* A15 Nb3Ga (Pm-3n), (100) surface: PBEsol γ_surf 2.29 J m-2